{"formula": "BN", "case": "recoiling N atom, hexagonal BN structure, bonded to 3 B, 192-atom cell at 0 K, at r2SCAN+rVV10's lattice, kicked along [1 -0.27 -0.73 -0.74], 64° from pointing at a bonded neighbour, on a line that passes 0.7 Å from the B atom 4.0 Å ahead", "xc": "r2SCAN molecular dynamics", "remark": "not checked against measurements; from the kinematics of one head-on collision with a free atom", "minimum incident H ion energy to transfer the threshold displacement energy (any surviving defect) [eV]": 113, "minimum incident He ion energy to transfer the threshold displacement energy (any surviving defect) [eV]": 41.1, "minimum incident B ion energy to transfer the threshold displacement energy (any surviving defect) [eV]": 28.9, "minimum incident F ion energy to transfer the threshold displacement energy (any surviving defect) [eV]": 29.1, "minimum incident Ar ion energy to transfer the threshold displacement energy (any surviving defect) [eV]": 36.9, "minimum incident As ion energy to transfer the threshold displacement energy (any surviving defect) [eV]": 53.5}
{"formula": "GaP", "sg": "F-43m", "case": "recoiling P atom, bonded to 4 Ga, 144-atom cell at 0 K, kicked along [0.75 0.4 1], 54° from pointing at a bonded neighbour, on a line that passes 1.3 Å from the P atom 3.6 Å ahead", "xc": "r2SCAN molecular dynamics", "remark": "not checked against measurements; the damage lies in a narrow window, as a stronger kick left none; from the kinematics of one head-on collision with a free atom", "minimum incident H ion energy to transfer the threshold displacement energy (any surviving defect) [eV]": 112, "minimum incident He ion energy to transfer the threshold displacement energy (any surviving defect) [eV]": 33.8, "minimum incident B ion energy to transfer the threshold displacement energy (any surviving defect) [eV]": 17.9, "minimum incident F ion energy to transfer the threshold displacement energy (any surviving defect) [eV]": 14.5, "minimum incident Ar ion energy to transfer the threshold displacement energy (any surviving defect) [eV]": 13.9, "minimum incident As ion energy to transfer the threshold displacement energy (any surviving defect) [eV]": 16.6}
{"formula": "MgO", "sg": "Fm-3m", "case": "recoiling Mg atom, bonded to 6 O, 184-atom cell at 0 K, kicked along [-1 -0.88 -0.23], 42° from pointing at a bonded neighbour, on a line that passes 0.6 Å from the Mg atom 2.9 Å ahead", "xc": "r2SCAN molecular dynamics", "remark": "this method missed its lab check in oxides; may depend on the cell's size, as an interstitial ended nearer an image of its vacancy; from the kinematics of one head-on collision with a free atom", "minimum incident H ion energy to transfer the threshold displacement energy (any surviving defect) [eV]": 463, "minimum incident He ion energy to transfer the threshold displacement energy (any surviving defect) [eV]": 146, "minimum incident B ion energy to transfer the threshold displacement energy (any surviving defect) [eV]": 83.1, "minimum incident F ion energy to transfer the threshold displacement energy (any surviving defect) [eV]": 71.9, "minimum incident Ar ion energy to transfer the threshold displacement energy (any surviving defect) [eV]": 75.3, "minimum incident As ion energy to transfer the threshold displacement energy (any surviving defect) [eV]": 95.7}
{"formula": "ordered In0.5Ga0.5As", "case": "primary Ga recoil, CuAu-ordered zinc blende, PKA bonded to 4 As, 144-atom supercell, 0 K, recoil along [-0.61 -1 0.69], 12° from the nearest bond direction, impact parameter 0.5 Å to the As atom 2.4 Å ahead", "xc": "r2SCAN molecular dynamics", "remark": "not checked against measurements; from the kinematics of one head-on collision with a free atom", "minimum incident H ion energy to transfer the threshold displacement energy (any surviving defect) [eV]": 267, "minimum incident He ion energy to transfer the threshold displacement energy (any surviving defect) [eV]": 73.0, "minimum incident B ion energy to transfer the threshold displacement energy (any surviving defect) [eV]": 32.3, "minimum incident F ion energy to transfer the threshold displacement energy (any surviving defect) [eV]": 22.3, "minimum incident Ar ion energy to transfer the threshold displacement energy (any surviving defect) [eV]": 16.2, "minimum incident As ion energy to transfer the threshold displacement energy (any surviving defect) [eV]": 15.0}